[r²SCAN+rVV10] La6Al2SiSe14 (P3): average La Bader charge = 1.87 e, average Al Bader charge = 2.20 e, average Si Bader charge = 2.26 e, average Se Bader charge = -1.28 e
[DFT-r2SCAN] Zr3Au4Ge4 (Pm): (ρλ)_max (worst transport axis) = 141 ×10⁻¹⁶ Ω m²